formula & system & functional & remark & result \\
\hline
reaction Rh(EtCp)(cod)* → Rh(cyclo[CCH2CH2CHCHCH2CH2CH])(EtCp)* + H* on Rh(211) precovered with 7.9 NH per nm² & 1.78 nm² cell, cod: 1,5-cyclooctadiene & harmonic transition-state theory on optB88-vdW//rev-vdW-DF2 & the same calculation in rev-vdW-DF2 missed its lab check on clean surfaces' barriers; may be too fast, as any rise to the separated fragments isn't counted & log10 k$_f$(200 °C) in s⁻¹ 6.9; log10 k$_f$(300 °C) in s⁻¹ 7.9; log10 k$_f$(400 °C) in s⁻¹ 8.6 \\
the reaction HCOOH* → COOH* + H* on Ir(111) precovered with 1.9 (MeCp) per nm² & 1.61 nm² cell & harmonic transition-state theory on optB88-vdW//rev-vdW-DF2 & the same calculation in rev-vdW-DF2 missed its lab check on clean surfaces' barriers & log10 k$_f$(200 °C) in s⁻¹ 7.5; log10 k$_f$(300 °C) in s⁻¹ 8.2; log10 k$_f$(400 °C) in s⁻¹ 8.7; common logarithm of the rate constant of the back reaction in s⁻¹ per site, at 300 °C and unit coverages 1.8 \\
reaction SiCl* → Cl* + Si* on Si-terminated TaSi2(10-12) precovered with 11.8 Si per nm² & simulation cell of 1.53 nm² in the surface plane & harmonic transition-state theory on r2SCAN+rVV10//rev-vdW-DF2 & the same calculation in rev-vdW-DF2 missed its lab check on clean surfaces' barriers; the surface itself rearranges; the layer rearranges into a higher form than its reference, and a lower one may exist & log10 k$_f$(200 °C) in s⁻¹ 3.9; log10 k$_f$(300 °C) in s⁻¹ 5.4; log10 k$_f$(400 °C) in s⁻¹ 6.5; common logarithm of the rate constant of the back reaction in s⁻¹ per site, at 300 °C and unit coverages 2.9 \\
SiClN(C(CH$_3$)(NCH(CH$_3$)$_2$))(CH(CH$_3$)$_2$)(a) → SiN(C(CH$_3$)(NCH(CH$_3$)$_2$))(CH(CH$_3$)$_2$)(a) + Cl(a) over NiSi(010) (Ni/Si-terminated, axes b < a < c) & - & harmonic transition-state theory on r2SCAN+rVV10//rev-vdW-DF2 & the same calculation in rev-vdW-DF2 missed its lab check on barriers & log10 k$_f$(200 °C) in s⁻¹ 6.6; log10 k$_f$(300 °C) in s⁻¹ 7.7; log10 k$_f$(400 °C) in s⁻¹ 8.4 \\
reaction AlH$_3$(N(CH$_3$)$_3$)* → AlH$_2$(N(CH$_3$)$_3$)* + H* on Ru(0001) precovered with 5.9 Cl per nm² & simulation cell of 1.02 nm² in the surface plane & harmonic transition-state theory on r2SCAN+rVV10//rev-vdW-DF2 & the same calculation in rev-vdW-DF2 missed its lab check on clean surfaces' barriers; no saddle, as the path falls straight to the products; may be too fast, as any rise to the separated fragments isn't counted & log10 k$_f$(200 °C) in s⁻¹ 11.9; log10 k$_f$(300 °C) in s⁻¹ 12.0; log10 k$_f$(400 °C) in s⁻¹ 12.0; base-10 logarithm of the reaction probability per incident gas molecule at 300 °C, if not blocked by the layer 0.0 \\
the reaction Mo((CH3)3CN)2(N(CH3)2)2* → Mo((CH3)3CN)(N(CH3)2)2* + (CH3)3CN* on Si-terminated Mo5Si3(110) & - & harmonic transition-state theory on RPBE//rev-vdW-DF2 & the reactant is unbound in this method, so this means little & log10 k$_f$(200 °C) in s⁻¹ -12.4; log10 k$_f$(300 °C) in s⁻¹ -8.4; log10 k$_f$(400 °C) in s⁻¹ -5.5 \\
H loss from Mo(N(CH$_3$)$_2$)4* to give Mo(CH$_3$NCH$_2$)(N(CH$_3$)$_2$)3* and H* on Mo(321) in the presence of 5.4 Si adatoms per nm² & simulation cell of 1.67 nm² in the surface plane & harmonic transition-state theory on optB88-vdW//rev-vdW-DF2 & the same calculation in rev-vdW-DF2 missed its lab check on clean surfaces' barriers; may be too fast, as any rise to the separated fragments isn't counted & log10 k$_f$(200 °C) in s⁻¹ 7.6; log10 k$_f$(300 °C) in s⁻¹ 8.6; log10 k$_f$(400 °C) in s⁻¹ 9.3; base-10 logarithm of the reactive sticking coefficient at 300 °C 0.0 \\
conversion of cyclo[C(CH$_3$)(SiCl)CHCHCHCH]* to cyclo[C(CH$_3$)(Si)CHCHCHCH]* plus Cl* on the (210)-oriented, Si-terminated HfSi slab (axes b < c < a) & - & harmonic transition-state theory on RPBE//rev-vdW-DF2 & - & log10 k$_f$(200 °C) in s⁻¹ 10.8; log10 k$_f$(300 °C) in s⁻¹ 11.2; log10 k$_f$(400 °C) in s⁻¹ 11.4; common logarithm of the rate constant of the back reaction in s⁻¹ per site, at 300 °C and unit coverages 10.7 \\
reaction Cu(hfac)(cod)* → Cu(hfac)* + cod* on Al-terminated θ-CuAl2(001) precovered with 13.7 H per nm² & 1.83 nm² cell, cod: 1,5-cyclooctadiene, hfac: hexafluoroacetylacetonate & harmonic transition-state theory on RPBE//rev-vdW-DF2 & the surface itself rearranges; the layer rearranges into a higher form than its reference, and a lower one may exist; an adsorbed state may be short-lived; it may split as it lands; the barrier may be too high, as the path starts above the reactants' lowest state; may include a further rebuilding of the surface; the path may rise further; only an estimate, as no saddle converged; may be too fast, as any rise to the separated fragments isn't counted; further bonds break past the saddle & log10 k$_f$(200 °C) in s⁻¹ 1.6; log10 k$_f$(300 °C) in s⁻¹ 3.5; log10 k$_f$(400 °C) in s⁻¹ 4.9 \\
the reaction CH3NH2* → CH3* + NH2* on Al-terminated D023-ZrAl3(110) & - & harmonic transition-state theory on optB88-vdW//rev-vdW-DF2 & the same calculation in rev-vdW-DF2 missed its lab check on barriers & log10 k$_f$(200 °C) in s⁻¹ -2.3; log10 k$_f$(300 °C) in s⁻¹ 0.6; log10 k$_f$(400 °C) in s⁻¹ 2.7; common logarithm of the rate constant of the back reaction in s⁻¹ per site, at 300 °C and unit coverages -11.5; base-10 logarithm of the reactive sticking coefficient at 300 °C -6.5 \\
reaction Ti(cyclo[CCHCHCHCHCH])* → Ti* + cyclo[CCHCHCHCHCH]* on Si/Ti-terminated C54-TiSi2(131) (axes a < b < c) & - & harmonic transition-state theory on optB88-vdW//rev-vdW-DF2 & the same calculation in rev-vdW-DF2 missed its lab check on barriers & log10 k$_f$(200 °C) in s⁻¹ -3.4; log10 k$_f$(300 °C) in s⁻¹ -0.5; log10 k$_f$(400 °C) in s⁻¹ 1.6; common logarithm of the rate constant of the back reaction in s⁻¹ per site, at 300 °C and unit coverages 6.0 \\
TiI4* → TiI3* + I* over Al-terminated Al3Ti(110) in the presence of 5.7 C2H5 per nm² & surface cell area 1.4 nm² & harmonic transition-state theory on optB88-vdW//rev-vdW-DF2 & the same calculation in rev-vdW-DF2 missed its lab check on clean surfaces' barriers; the saddle has no imaginary mode on a rigid slab; the program warned about an electronic state; the layer rearranges into a higher form than its reference, and a lower one may exist; may be too fast, as any rise to the separated fragments isn't counted & log10 k$_f$(200 °C) in s⁻¹ 1.3; log10 k$_f$(300 °C) in s⁻¹ 3.2; log10 k$_f$(400 °C) in s⁻¹ 4.6; base-10 logarithm of the reaction probability per incident gas molecule at 300 °C, if not blocked by the layer -8.5 \\
surface reaction MoCl$_5$* + SiH$_3$* → MoCl$_4$* + SiH$_3$Cl* on an Mo/Si-terminated (110) slab of tetragonal MoSi$_2$ & - & harmonic transition-state theory on rev-vdW-DF2 & this method missed its lab check on barriers & log10 of the forward rate coefficient in s⁻¹ per surface site at 200 °C, for unit coverages of the reactants 6.4; log10 of the forward rate coefficient in s⁻¹ per surface site at 300 °C, for unit coverages of the reactants 7.5; log10 of the forward rate coefficient in s⁻¹ per surface site at 400 °C, for unit coverages of the reactants 8.3; common logarithm of the rate constant of the back reaction in s⁻¹ per site, at 300 °C and unit coverages 3.5 \\